DFT results

We ran r²SCAN+rVV10//rev-vdW-DF2 on CH3CH(CH3)CH(CH3)CH3 on Al/Ru-terminated RuAl(110) (remark: the same calculation in rev-vdW-DF2 missed its lab check on binding energies; the slab's lower magnetic state isn't used) and found that its ΔG of adsorption at 200 °C and a pressure of 10 Pa, harmonic adsorbate model is 0.31 eV, its ΔG of adsorption at 300 °C and a pressure of 10 Pa, harmonic adsorbate model is 0.56 eV and its ΔG of adsorption at 400 °C and a pressure of 10 Pa, harmonic adsorbate model is 0.81 eV.

When atomic I adsorbed on Al-terminated D023-ZrAl3(110) is calculated with optB88-vdW//rev-vdW-DF2 (remark: the same calculation in rev-vdW-DF2 missed its lab check on binding energies), the ΔG of adsorption at 200 °C and a pressure of 10 Pa, harmonic adsorbate model is -2.12 eV, the ΔG of adsorption at 300 °C and a pressure of 10 Pa, harmonic adsorbate model is -1.91 eV and the ΔG of adsorption at 400 °C and a pressure of 10 Pa, harmonic adsorbate model is -1.71 eV.

We ran rev-vdW-DF2 on CuI adsorbed on Al/Cu-terminated η2-CuAl(001) (axes b < c < a) (remark: this method missed its lab check on binding energies) and found that its ΔG of adsorption at 200 °C and a pressure of 10 Pa, harmonic adsorbate model is -2.08 eV, its ΔG of adsorption at 300 °C and a pressure of 10 Pa, harmonic adsorbate model is -1.84 eV and its ΔG of adsorption at 400 °C and a pressure of 10 Pa, harmonic adsorbate model is -1.60 eV.

When AlF3 adsorbed on Al-terminated Ni2Al3(10-11) is calculated with rev-vdW-DF2 (remark: this method missed its lab check on binding energies), the ΔG of adsorption at 200 °C and a pressure of 10 Pa, harmonic adsorbate model is -1.32 eV, the ΔG of adsorption at 300 °C and a pressure of 10 Pa, harmonic adsorbate model is -1.06 eV and the ΔG of adsorption at 400 °C and a pressure of 10 Pa, harmonic adsorbate model is -0.81 eV.

We ran r²SCAN+rVV10//rev-vdW-DF2 on CHCCHCCO on the (100) surface of rhodium (remark: the same calculation in rev-vdW-DF2 missed its lab check on binding energies) and found that its ΔG of adsorption at 200 °C and a pressure of 10 Pa, harmonic adsorbate model is -4.97 eV, its ΔG of adsorption at 300 °C and a pressure of 10 Pa, harmonic adsorbate model is -4.65 eV and its ΔG of adsorption at 400 °C and a pressure of 10 Pa, harmonic adsorbate model is -4.33 eV.